joséite-A (Bi4TeS2): calculated and measured properties

Density. Calculations give 7.97 g/cm³ with r2SCAN+D4, 8.04 g/cm³ with r2SCAN+rVV10 and 8.01 g/cm³ with rev-vdW-DF2. In the lab it is 8.18 g/cm³ (joséite, measured on natural mineral).